{"formula": "Ga5AlCu2La2", "sg": "Amm2, #38", "case": "+1.2% uniaxial strain along [001]", "xc": "PET-OMat-S (machine-learned potential)", "cell volume per atom [A^3/atom]": 19.6}